DFT results

transition-state theory on rev-vdW-DF2//r²SCAN+rVV10 gives the reaction F* + Hf(NMe2)4 → NMe2* + HfF(NMe2)3 (Hf(NMe2)4 = tetrakis(dimethylamido)hafnium) on Si3N4 (amorphous, 4.3 F and 4.3 NH per nm² of surface) (1.16 nm² surface unit cell, gas-phase pressure of 10 Pa) (remark: this method missed its lab check on sticking probabilities; its edge-sharing tetrahedra may be unusually reactive; one patch of a glass that a learned potential made; the slab has a lower form; with estimated vibrations) a log10(net TOF / s⁻¹) at 150 °C, without competing reactions of -4.9, a log10(net TOF / s⁻¹) at 250 °C, without competing reactions of -5.0, a log10(net TOF / s⁻¹) at 350 °C, without competing reactions of -5.0 and a log10(net TOF / s⁻¹) at 450 °C, without competing reactions of -5.1.
transition-state theory on r²SCAN+rVV10 predicts that the reaction Mo(NtBu)2(NMe2)2 → Mo(NtBu)2(NMe2)* + NMe2* (Mo(NtBu)2(NMe2)2 = bis(tert-butylimido)bis(dimethylamido)molybdenum) at a full inhibitor layer of butylphosphonic acid (bound by BuPO3H2 → PC4H10O3* + ½ H2; 5.4 per nm²) on bare W(110) (1.48 nm² cell, gas at 10 Pa) (remark: not checked against measurements; a surface atom is drawn up, over an unknown barrier; from a constrained structure, not a true saddle; its electronic state is in doubt; the final products' energy is unknown; with estimated vibrations) has a log10(net TOF / s⁻¹) at 150 °C, without competing reactions of -135.2, a log10(net TOF / s⁻¹) at 250 °C, without competing reactions of -110.6 and a log10(net TOF / s⁻¹) at 350 °C, without competing reactions of -93.9.
transition-state theory on HSE06-D3(BJ)//r²SCAN+rVV10 predicts that the reaction Mo(C6H6)(C6H6·H)* + H2 → MoH(C6H6)* + C6H6·H2 on amorphous SiO2 with 4.1 OH per nm², carrying the product of O-H* + Mo(C6H6)2 → O-Mo(C6H6)(C6H6·H)* (1.45 nm² surface unit cell, gas-phase pressure of 10 Pa) (remark: not checked against measurements; a lower path may exist; one patch of a glass that a learned potential made; the precursor's own reaction is doubtful; the saddle covers only part of the step; the slab has a lower form) has a log10(net TOF / s⁻¹) at 150 °C, without competing reactions of -9.7, a log10(net TOF / s⁻¹) at 250 °C, without competing reactions of -6.4, a log10(net TOF / s⁻¹) at 350 °C, without competing reactions of -4.4 and a log10(net TOF / s⁻¹) at 450 °C, without competing reactions of -3.2.
transition-state theory on optB88-vdW//r²SCAN+rVV10 gives the reaction [C5H14NSi]* + Hf(NEtMe)4 → NEtMe* + [C5H14NSi]Hf(NEtMe)3* (Hf(NEtMe)4 = tetrakis(ethylmethylamido)hafnium) at a full inhibitor layer of (dimethylamino)trimethylsilane (bound by SiMe3(NMe2) → SiC5H14N* + ½ H2; 1.9 per nm²) on bare Ru(0001) (1.57 nm² cell, gas at 10 Pa) (remark: not checked against measurements; from a constrained structure, not a true saddle; with estimated vibrations) a log10(net TOF / s⁻¹) at 150 °C, without competing reactions of -28.2, a log10(net TOF / s⁻¹) at 250 °C, without competing reactions of -24.2 and a log10(net TOF / s⁻¹) at 350 °C, without competing reactions of -21.4.